- LiCl·H$_2$O (Cmcm, no. 63): DFT (r2SCAN) effective mass of electrons 0.48 m₀
- Ti$_2$V$_2$Ru (I4/mmm, no. 139): DFT (r2SCAN) bulk modulus 148 GPa
- LaRhF$_6$ (Fm$\bar{3}$m, no. 225): hybrid DFT (HSE06) computed E$_{gap}$ 4.38 eV
- SrZn12 (I4/mmm): DFT (r2SCAN) bare conduction-electron plasma energy E$_p$ 5.92 eV, smallest principal value of unscreened ħω_p 5.00 eV, position of the lowest plasmon resonance 11.59 eV, localized surface plasmon resonance quality factor −ε$_1$/ε$_2$ at 633 nm 0.61, absorptance averaged over the solar spectrum in the opaque limit 24 %, visible light transmittance of a 10 nm film 12 %
- K$_5$Pu$_3$O$_{12}$ (P$\bar{6}$2m, no. 189): r²SCAN+U electron occupation of the 3p subshell per potassium atom 6.0, centre of gravity of the occupied K 3p states with respect to the Fermi energy -12.82 eV, electron occupation of the 6d subshell per plutonium atom 1.6, centre of gravity of the occupied Pu 6d states with respect to the Fermi energy -4.27 eV, electron occupation of the 5f subshell per plutonium atom 4.7, centre of gravity of the occupied Pu 5f states with respect to the Fermi energy -2.87 eV
- La$_5$IrGe$_2$N (Cmc2$_1$, no. 36): DFT (r2SCAN) electron occupation of the 4s subshell per germanium atom 1.4, centre of gravity of the occupied Ge 4s states with respect to the Fermi energy -8.02 eV, electron occupation of the 4p subshell per germanium atom 3.0, centre of gravity of the occupied Ge 4p states with respect to the Fermi energy -1.74 eV, electron occupation of the 2p subshell per nitrogen atom 3.9, centre of gravity of the occupied N 2p states with respect to the Fermi energy -2.99 eV
- Ag$_5$ScF$_8$ (I$\bar{4}$, no. 82): DFT (r2SCAN) band-gap shift per unit pressure -4.2 meV/GPa, computed hydrostatic deformation potential of the gap (dE_g/dlnV) 0.34 eV, computed dE_g^dir/d ln V 0.47 eV, bulk modulus 81.4 GPa
- Ag$_2$PbF$_6$ (P$\bar{1}$, no. 2): r²SCAN+rVV10 closest Ag–F contact distance 2.05 Å, closest Pb–F contact distance 2.39 Å